Calculated properties

Crystal	System	Theory	Remark	Result
dissociation of adsorbed SiHCl into adsorbed SiH and Cl on Rh(100)	-	RPBE//rev-vdW-DF2	the saddle is mainly another motion than the bond's breaking	activation barrier relative to the adsorbed reactant 0.01 eV
HfO$_2$	recoiling Hf atom, monoclinic baddeleyite, a < b < c, β = 99°, 7-fold coordinated by O, 192-atom cell at 0 K, recoil about 3° off [$\bar{1}$00] and 46° from the nearest bond direction, path passing 0.9 Å from the O atom 3.4 Å ahead, single trajectory at 46.9 eV recoil energy	HSE06 on r2SCAN geometries	not checked against measurements	highest potential energy of any trajectory frame, referenced to the ideal crystal 31.20 eV